DFT results

With SevenNet-0+D3(BJ) (machine-learned potential), we obtain for monoclinic Ga2SSeTe in Cm a V/N of 25 Å3/atom. With r2SCAN meta-GGA, we obtain for a neutral Cu interstitial (Cu$_{\mathrm{i}}$) in ordered Ge$_{2.5}$Si$_{4.5}$C in Pmm2 (calculated in a cell of 32 atoms) a maximum atomic displacement in the host lattice of 0.163 Å. Calculations on the (001) surface of Ba2Cu4Zn5 in C2/m (18.7 Å film) with BLYP (remark: doubtful: it includes the strain energy of another functional's geometry) yield a γ$_{surf}$ of 0.7 J/m2. Calculations on the (100) surface of B$_{2}$CRh$_{2}$Y in I4/mmm (t$_{film}$ = 9.4 Å) with rev-vdW-DF2 (remark: doubtful: it includes the strain energy of another functional's geometry) yield a γ$_{surf}$ of 2.2 J/m2. With HISS, we obtain for the (100) surface of AgGaO$_{4}$Zn$_{2}$ in I$\bar{4}$2m (t$_{film}$ = 4.8 Å) a calculated bandgap energy of 3.0 eV. Calculations on the (010) surface of CHf$_{3}$N$_{2}$Nb in Imm2 (t$_{film}$ = 11.3 Å) with r2SCAN meta-GGA yield a workfunction of 3.1 eV. With r²SCAN+SOC, we obtain for a neutral Zn vacancy in ScZnGa5 in P4/mmm (28-atom cell) a density of states within about 0.4 eV of the Fermi energy of 0.331 states/eV per atom. Calculations on a (100) surface slab of HfSiTa (roughly 11 angstroms thick, using the ordered phase's crystallographic axes, outermost tantalum atoms replaced by zirconium) with r2SCAN meta-GGA yield a workfunction of 3.8 eV. With mBEEF, we obtain for Bi at the S position (Bi$_{\mathrm{S}}$) (site 3 of 4) in Pt$_{4}$S$_{4}$Se$_{3}$Te in Pm (1 in every 8 substituted) (remark: doubtful: it includes the strain energy of another functional's geometry) a substitution energy of 0.6 eV. With r²SCAN+rVV10, we obtain for Co at the Ir position (Co$_{\mathrm{Ir}}$) in IrPdTi$_{6}$ in Pm$\bar{3}$ (1 in every 4 substituted) a density of states within about 0.4 eV of the Fermi energy of 1.284 states/eV per atom. Calculations on the neutral Ni vacancy (V$_{\mathrm{Ni}}$) (site 2 of 2) in CsNiF$_{3}$ (cesium nickel fluoride) in R3m (30 atoms per supercell, pure elements as reference) with r2SCAN meta-GGA (remark: doubtful: the run may have ended in a false, metastable or unconverged electronic or spin state) yield an E$_{f}$ of 4.4 eV. With HSE12, we obtain for the (100) surface of CrAsTe in Pca21 (9.4 Å film) a maximum atom-resolved spin moment of 3.368 μB.